Within r2SCAN+rVV10, a single Ir adatom at a close-packed step of Ir(100) is found to have an energy at the step's foot relative to the terrace of -0.426 eV.
a single Cu adatom at a close-packed step of Rh(100) was studied in r2SCAN+rVV10 (remark: the program warned about an electronic state; the slab's magnetism may be an artefact), where its energy at the step's foot relative to the terrace equals -0.351 eV.
Within RPBE, a single Ru adatom at the triangular-microfacet B-type step edge of Ru(0001), W-substituted at every third edge site (remark: the added element's arrangement is assumed) is found to have an energy at the step's foot relative to the terrace of -0.598 eV.
Within RPBE, a single Sb adatom at a close-packed step on the Mo(110) surface is found to have an energy at the step's foot relative to the terrace of -0.372 eV.
Within r2SCAN+rVV10, a single Al adatom at an A step (with a square microfacet) of Pt(111) (remark: the slab's magnetism may be an artefact) is found to have an energy at the step's foot relative to the terrace of -1.213 eV.
Within DFT (PBEsol), Mo/Cu(111) (single adatom, B step, triangular microfacet) (remark: the adatom is metastable, as it's lower once it enters or rearranges the surface) is found to have an energy at the step's foot relative to the terrace of -1.000 eV.